Simulation summary

| Crystal | Space group | Functional | Remark | Excess enthalpy over a mechanical mixture of R3 NaLiNb2O6 and R3 NaLiTa2O6 [meV/atom] |
|---|---|---|---|---|
| NaLiTaNbO6 | R3 | r2SCAN+D3(BJ) | doubtful: the cell and its end members may not have kept one structure | 2.188 |